bare amorphous HfO2 surface, reaction [C6H5N]H* + Ru(EtCp)2 → [C6H5N]Ru(EtCp)* + EtCpH (Ru(EtCp)2 = bis(ethylcyclopentadienyl)ruthenium) at a full inhibitor layer of aniline (bound by aniline → C6H6N* + H*; 1.7 per nm²), simulation cell cross-section 1.19 nm² by r2SCAN+rVV10 (remark: not checked against measurements; one patch of a glass that a learned potential made) => transition-state energy (relative to the separated reactants) 2.32 eV, reaction energy (from the separated reactants to the adsorbed products) 1.44 eV, reaction energy (from the separated reactants to the separated products) 2.12 eV
clean Ru(0001) surface, reaction Ru(acac)3 → C15H20O6Ru* + H* (by C-H scission; Ru(acac)3 = tris(acetylacetonato)ruthenium) at a full inhibitor layer of bis(dimethylamino)dimethylsilane (bound by SiMe2(NMe2)2 → SiC6H17N2* + ½ H2; 1.9 per nm²), less one molecule per cell,, simulation cell cross-section 1.57 nm² by optB88-vdW//r2SCAN+rVV10 (remark: not checked against measurements; the top may be a constrained point on the way into the layer) => transition-state energy (relative to the separated reactants) -0.60 eV, shift of the transition-state energy by the inhibitor (inhibited less uninhibited surface, each at its best site) 2.11 eV